crystal	symmetry	case	method	remark	result
amorphous 1:3:2 indium-gallium-zinc oxide	-	O atom (of a hydroxyl; neighbours Zn at 2.00 Å (which has 4 O), Ga at 2.14 Å (5 O), In at 2.46 Å (6 O); H at 0.970 Å; 0.97 Å from the defect) at interstitial H (charge -1; as a hydroxyl; nearest metals Zn at 2.7 Å, Ga at 2.7 Å, Ga at 2.9 Å, In at 2.9 Å and Ga at 3.2 Å)	r²SCAN	such values missed their lab check; a learned potential made the glass; metals trap two of the electrons, and in HSE06 such forms are almost never as stable as charge +1	C_Q(¹⁷O) -6.41 MHz; EFG tensor asymmetry 0.30
amorphous In-Ga-O with In:Ga = 3:1	-	In atom (neighbours O at 2.05, 2.15, 2.21, 2.25 and 2.32 Å; H at 1.94 Å; nearest metal In at 3.01 Å; 1.94 Å from the defect) at an O vacancy holding one H (charge +1; as H on metal; the missing O was bonded to 4 In; nearest metals In at 2.2 Å, In at 2.4 Å, In at 2.6 Å, In at 2.7 Å and Ga at 2.9 Å)	r²SCAN	not checked against measurements; a learned potential made the glass; without the cell's charged background, about 0.2 eV higher per unit of positive charge; with the core hole its sign may differ	In 1s binding energy shift without final-state effects, relative to the In average in the defect-free film 0.09 eV; initial-state In 1s core-level shift (CLS) from the same atom's binding energy in the pristine structure 0.24 eV
loss of one Cl atom from adsorbed RhCl₃ to the Rh(111) surface, leaving RhCl₂* and Cl*, at a C₂H₅ precoverage of 5.0 per nm²	-	slab cell with a surface area of 1.01 nm²	RPBE//rev-vdW-DF2	an adsorbed state may be short-lived; it may split as it lands; no saddle, and the path may rise further	energy of the highest point on the proposed path relative to the adsorbed reactant 0.27 eV
OH-terminated α-cristobalite SiO₂(101) with 4.9 single Si-OH groups per nm²	-	band of the O-H stretch of OH bonded to Mg and Si (one mode per cell) at the reacting site after the step O-SiMe3* + MgCp2 → O-Mg(C5H5)* + Si(C5H5)Me3 (earlier: SiMe3(NMe2) binds at O-H and loses NMe2 as HNMe2), 1.6 nm² per periodic cell	GGA-PBEsol	the product may have lower forms	d_avg of the bonds involved in the stretching mode 0.976 Å
InGaZnO4	P2/m	Sn on In's site next to a vacancy of Zn, with its cations ordered, on the In site with 6 O neighbours at a mean 2.19 Å, net spin 1 μB at charge 0 and 0 μB at charge -1	r²SCAN	one charge is never the lowest (negative U)	mass-weighted structural difference ΔQ = (Σ mi ΔR_i²)^½ between charge states 0 and -1 1.19 amu^½ Å; maximum ionic displacement between the 0 and -1 charge states 0.09 Å
reaction Ni(EtCp)2(g) + H2(g) + 2 SiH4(g) → NiSi2(s) + 7 C2H4(g)	-	-	ωB97M-V with measured sublimation enthalpies and rev-vdW-DF2's formation energy of the solid	this method missed its lab check	reaction enthalpy ΔH at T = 298 K 0.06 eV
Br/Si(001)-(2×1)	-	neutral S atom on Si's site, in-plane supercell area 2.36 nm²	r2SCAN+rVV10	the dopant has lost some of that site's bonds	mean S–host bond length with S one atomic layer below the topmost layer 2.33 Å
hafnium(IV) oxide	No. 29	W_Hf center, charge -3, spin 1/2, about C1 symmetry, nucleus: W with 5 O at 2.03 to 2.32 Å and 1 Hf at 2.92 Å, part of the defect and with the most spin	PBEsol on HSE06 geometries	transition-metal guests' couplings missed their lab check; the electron may be partly the host's own; the orbital term is left out, and may be large; the isotropic part lacks core polarization	¹⁸³W anisotropic HFCC (A∥ − A_iso)/2 -24.3 MHz
monolayer of ZrOF₂ isostructural with NbOI₂	-	relaxed from a polar initial structure	PBEsol with spin-orbit coupling	not checked against measurements; it has no polar well	Γ-point valence band edge referenced to the upper vacuum level -6.882 eV; EC(Γ) − E_vac,top -3.440 eV
AlH(CH₃)Cl* → Al(CH₃)Cl* + H* on the Al-terminated Ni₂Al₃(101̄1) surface	-	-	r2SCAN+rVV10//rev-vdW-DF2	this method puts whole depositions too far uphill	surface reaction energy ΔE, each adsorbate in its own cell 0.28 eV
alpha-Al2O3	R-3c	La on Al's site next to interstitial O, charge +2, spin 1, about C1 symmetry, nucleus: La with 11 O at 2.11 to 3.06 Å, part of the defect, 4.18 Å from the atom with the most spin	PBEsol on HSE06 geometries	-	spin density integrated over the atom's Voronoi cell 0.033 electrons
layered hexagonal ZnO doped with 8.33 cat% Cd, held flat	-	-1% biaxial strain relative to the wurtzite phase's (0001) plane, one Zn₄₄Cd₄O₄₈ SQS cell	r²SCAN	not checked against measurements	total energy relative to the wurtzite-structure film 294.5 meV per formula unit
amorphous Ga-Zn-O with Ga:Zn = 1:5	-	Ga atom (neighbours O at 1.81, 1.86, 1.91, 2.07 and 2.15 Å; nearest metal Ga at 2.79 Å; 2.67 Å from the defect) at interstitial H (charge +1; as a hydroxyl; nearest metals Zn at 2.5 Å, Zn at 2.5 Å, Ga at 2.7 Å, Zn at 2.9 Å and Zn at 3.3 Å)	r2SCAN ΔSCF	not checked against measurements; a learned potential made the glass; without the cell's charged background, about 0.2 eV higher per unit of positive charge	ΔEB(Ga 2p) with respect to the pristine-film Ga average 0.58 eV
vapor-phase oxidative addition (OA) step Ni(CO)₃ + H₂S → NiH(SH)(CO)₃	-	-	transition-state theory with Eckart tunneling on PW6B95-D3(BJ)//ωB97X-D3(BJ)	the same calculation in ωB97M-V missed its lab check on rates; may be far slower at low pressure	common logarithm of the high-pressure limiting rate coefficient in cm³ molecule⁻¹ s⁻¹ at 100 °C -27.2; common logarithm of the high-pressure limiting rate coefficient in cm³ molecule⁻¹ s⁻¹ at 200 °C -24.1; common logarithm of the high-pressure limiting rate coefficient in cm³ molecule⁻¹ s⁻¹ at 300 °C -22.1; common logarithm of the high-pressure limiting rate coefficient in cm³ molecule⁻¹ s⁻¹ at 400 °C -20.7
thermal MoBr₄/Si₃H₈ ALD of MoSi₂ on tetragonal MoSi₂(110) with Mo/Si termination	-	doses: 10 Pa for 2 s then 100 Pa for 10 s, with 5 s purges	a mean-field microkinetic model on r2SCAN+rVV10//rev-vdW-DF2 (worse than guessing on published processes)	this model missed its lab check; growth from the precursor alone may be false; self-limited growth; the outcome rests on a by-product's vapour pressure, which is very unsure	net number of Mo atoms deposited per unit area per cycle at 400 °C 9.2 atoms/nm²; net number of Si atoms deposited per unit area per cycle at 400 °C 18 atoms/nm²
Cu(dmap)2* → Cu(CH₃N(CH₃)CH₂CH(CH₂)O)(dmap)* + H* on the Al-terminated θ-CuAl₂(001) slab precovered with 2.7 adsorbed CH₃CH(CH₂)CH₃ per nm²	-	1.83 nm² cell, dmap: 1-dimethylamino-2-propoxide	harmonic transition-state theory on rev-vdW-DF2	this method missed its lab check on clean surfaces' barriers; the surface itself rearranges; the layer rearranges into a higher form than its reference, and a lower one may exist; the search may have missed a lower arrangement of the layer; may be too fast, as any rise to the separated fragments isn't counted	log10 of the forward rate constant in s⁻¹ at 200 °C -4.4; log10 of the forward rate constant in s⁻¹ at 300 °C -1.4; log10 of the forward rate constant in s⁻¹ at 400 °C 0.7